Simulation summary

With r²SCAN+SOC, we obtain for the (010) surface of CsNa2F3 (space group Immm) (6.9 Å film) an ionization potential of 6.2 eV.
With r²SCAN, we obtain for the (100) surface of ordered Hg0.6Zn0.4Te (space group Imm2) (slab thickness = 8.9 Å) an ionization potential of 5.2 eV.
Calculations on the (100) surface of Cd2OSe (space group Pnma) (slab thickness = 15.0 Å) with HSE yield an ionization potential of 5.3 eV.
With r²SCAN, we obtain for the (010) surface of Cd2HgSeTe2 (space group Cmc21) (slab thickness = 3.9 Å) an ionization potential of 5.5 eV.
Calculations on a 2D sheet of MoS4Ti (space group Cm) (layer number N = 1) with rev-vdW-DF2 yield an ionization potential of 6.4 eV.
With HSE06+D3, we obtain for a 2D sheet of ordered Sn0.5Ge0.5S0.75Se1.25 (space group Pm) (3 monolayers) (remark: doubtful) an ionization potential of 6.6 eV.
With r²SCAN, we obtain for the (11-20) surface of BiCsLiTl (space group R3m) (slab thickness = 4.9 Å) an ionization potential of 3.5 eV.
With vdW-DF3-opt1, we obtain for the (001) surface of Bi2O2Se (space group C2/c) (slab thickness = 11.5 Å) an ionization potential of 6.2 eV. As measured, Bi2O2Se (I4/mmm) has an ionisation energy of 5.1 eV (n-type, valence band level).